Calculated properties

AlMgAu4Pd6 [Amm2, #38]
functional: r2SCAN-L
remark: doubtful: it includes the strain energy of another functional's geometry
heat of formation: -0.39 eV per atom

NaAlP2Se6 [C2], sheet, 3 layers
functional: vdW-DF3-opt2
conduction band minimum below the vacuum level: 4.23 eV

SnFe5 [P-3m1, #164]
functional: DFT (PBEsol)
remark: without LO-TO splitting
highest-frequency Γ mode without LO–TO splitting: 302 cm^-1

In2Pd4LaMg(11-20) [R-3m, #166], 4.5-Å-thick slab
functional: DFT (PBEsol)
vacuum work function: 3.39 eV

NbSiSe [P4/nmm, #129], Zn-on-Si substitution (ZnSi), site fraction 1/8
functional: rev-vdW-DF2
N(E) within ~0.4 eV of EF: 0.435 states/eV per atom

Ag7InSn2 [C2/m]
functional: WC
N(E) within ~0.4 eV of EF: 0.306 states/eV per atom

Zr2Ti4C5 [R-3m, #166], neutral Ti interstitial (Ti_i), vs. pure elements, 33 atoms/cell
functional: HSE06 hybrid DFT
remark: doubtful: it includes the strain energy of another functional's geometry
defect formation energy: 1.76 eV

ordered Ga0.75Al0.25Se [P3m1, #156], As-on-Se substitution (AsSe) (site 5 of 8), site fraction 1/24
functional: r2SCAN meta-GGA
remark: doubtful: it includes the strain energy of another functional's geometry
substitution energy E_sub: 1.62 eV

NbTi2Ge2(100) [P4/mbm, #127], 13.6-Å-thick slab
functional: DFT (PBEsol)
vacuum work function: 4.20 eV

Cu9AuPd2 [P4/mmm, #123], Pt-on-Cu substitution (PtCu) (site 2 of 4), site fraction 1/36
functional: BEEF-vdW
remark: doubtful: it includes the strain energy of another functional's geometry
substitution energy E_sub: -0.08 eV

Ti5Si3 [I4/mcm, #140], neutral Ti vacancy (VTi) (14-fold site), Si-rich environment, 32 atoms per supercell
functional: HSE06 hybrid DFT
remark: doubtful: it includes the strain energy of another functional's geometry
defect formation energy: 1.73 eV

CuAgHf2(110) [P4mm, #99], 14.1-Å-thick slab
functional: GAM
vacuum work function: 4.15 eV

Ti10Ga3As3 [P-62m], V substituting for Ti (next to 2 As, 3 Ga and 10 Ti), 1 in 20
functional: DFT (PBEsol)
N(E) within ~0.4 eV of EF: 0.779 states/eV per atom
DOS spin polarization near EF: 1.51 %
largest atomic spin magnetic moment: 0.477 Bohr magnetons

Ni3Ge2 [R-3m], (0001) surface, 6.1 Å film
functional: r2SCAN meta-GGA
specific surface energy: 1.42 J/m2

Ga2LaGe2(11-20) [P-3m1, #164], 6.6-Å-thick slab
functional: DFT (PBEsol)
specific surface energy: 0.83 J/m2

Ga3InP2Sb2 [C2, #5]
functional: HLE16
CBM effective mass: 0.05 m_0

Sr3AlGaAs4 [Cm]
functional: HSE06 hybrid DFT
calculated band gap: 0.54 eV

L12 Rh3Ti, Hf-on-Ti substitution (HfTi), site fraction 1/8
functional: MACE-MPA-0 (machine-learned potential)
substitution energy E_sub: -0.45 eV

YAu8Al4 [C2/m], neutral C interstitial, 26-atom cell
functional: HSE06 hybrid DFT
N(E) within ~0.4 eV of EF: 0.257 states/eV per atom

Y5AgSeS3 [Cm]
functional: r2SCAN meta-GGA
ρ: 5.327 g cm⁻³
mean nearest-neighbor separation: 2.782 Å
a: 13.43 Å
lattice parameter b: 3.942 Å
c lattice constant: 9.906 Å
angle β between the conventional lattice vectors a and c: 120.1 deg

Ag2SrTe2(10-11) [P-3m1, #164], 7.1-Å-thick slab
functional: HSE06 hybrid DFT
conduction band minimum below the vacuum level: 2.80 eV

TiZr2GeO8 [C222, #21], neutral Zr-on-Ti antisite defect (ZrTi), 48-atom simulation cell
functional: HSE06 hybrid DFT
calculated largest gap near EF: 4.596 eV
calculated energy of the lowest unoccupied state relative to the highest occupied state: 4.596 eV

GaCo2Y2(100) [Cmmm, #65], 7.4-Å-thick slab
functional: GAM
remark: doubtful
vacuum work function: 3.38 eV

Cd3STe2 [Imm2]
functional: HSE06 hybrid DFT
calculated band gap: 1.36 eV